DFT results

compound, space group, system, method, work function φ [eV]
MoTa₇ (11-20), No. 166, 11.5 Å film, HSE06, 4.9
Ru3Rh, Imm2, "(100) surface, 8.1 Å film", SOGGA, 4.5
MgCu4P2, -, "(001) film, about 9 Å thick (on the ordered crystal's own axes), with Cd for the outermost Mg", PBEsol, 4.8
Mo₃Ta₂V (101), No. 123, 9.0 Å film, PBEsol, 3.9